PET-OMat-S (machine-learned potential) gives 3C-SiC (F4̄3m, no. 216) an energy relative to the R3m structure of -4.35 meV/atom.